GaSb (R-3m), neutral Sb vacancy, 28-atom cell, Ga-rich; LDA (remark: doubtful: it includes the strain energy of another functional's geometry); formation energy E$_f$: 2.41 eV
Pd$_4$Ti (I4/m), (110) face, 8.7 Å slab; r²SCAN+SOC; theoretical electronic band gap: 0.00 eV
InAsO4 (Cmcm), neutral In vacancy, 36-atom cell, from the pure elements; PBEsol; formation energy E$_f$: 9.18 eV
Y$_3$Sb$_2$Te, slab cut parallel to the (10-10) plane, thickness ≈ 11 Å, indexed as {211} in the underlying cubic cell, Sc substituted for the outermost Y; PBEsol; average DOS within approximately ±0.2 eV of the Fermi level: 0.744 states/eV per atom
Ag$_3$CuPt$_6$Ti$_2$ (Cm); r2SCAN; theoretical electronic band gap: 0.00 eV
LuKO$_2$ (R-3m), neutral Lu monovacancy, cell size N$_{atoms}$ = 28; rSCAN; net spin magnetisation per cell: 3 μ_B; maximum atom-resolved spin moment: 0.293 μ_B
hexagonal Ge$_2$Bi$_2$Te$_5$, neutral Li in an interstitial position, 36-atom cell, chemical potentials of the pure elements; r²SCAN+rVV10; formation energy E$_f$: -0.95 eV
hafnium disilicide (C2/c), Nb substituting for Si (next to 4 Hf and 4 Si), 1 in every 20 substituted; r2SCAN; average DOS within approximately ±0.4 eV of the Fermi level: 0.324 states/eV per atom
PtRhGe (F-43m), (110) face, 6.1 Å slab; MS-PBEl; average DOS within approximately ±0.2 eV of the Fermi level: 0.710 states/eV per atom
Bi$_2$LaSb$_2$ (Cmcm), (001) face, 7.1 Å slab; HSE06; theoretical electronic band gap: 0.00 eV
AlMo$_2$SiGe$_2$ (Amm2); PET-MAD-S 1.6 (machine-learned potential); MoAlGe–MoSiGe mixing energy (I4mm endmembers as reference): -9.605 meV per atom
AlAu$_2$Hf (P6$_3$/mmc); BEEF-vdW; average DOS within approximately ±0.2 eV of the Fermi level: 0.455 states/eV per atom